LaMg3Si8 (No. 115) by r2SCAN → net magnetization 0.00 μ_B/atom
Hf3SnO8 (No. 71) by r²SCAN+rVV10 → net magnetization 0.00 μ_B/atom
CePt2Au3 (No. 44) by r2SCAN (remark: the magnetic order is undecided) → net magnetization 0.00 μ_B/atom
FeCoNi3 (No. 63) by OFR2 → net magnetization 1.28 μ_B/atom
HfSi (No. 63) by r2SCAN → net magnetization 0.00 μ_B/atom
monoclinic ZnMoO4 by r²SCAN+rVV10 → net magnetization 0.00 μ_B/atom
Ta6Nb5Rh (No. 71) by PBEsol → net magnetization 0.00 μ_B/atom
LaPdTl (No. 189) by r2SCAN → net magnetization 0.00 μ_B/atom
Rb2W2O7 (No. 14) by r²SCAN+U → net magnetization 0.00 μ_B/atom
CaPtSi3 (No. 107) by PBEsol → net magnetization 0.00 μ_B/atom
BaIrGe3 (I4mm) by r2SCAN → net magnetization 0.00 μ_B/atom
olivine-type Mg2GeSe4 by r²SCAN+rVV10 → net magnetization 0.00 μ_B/atom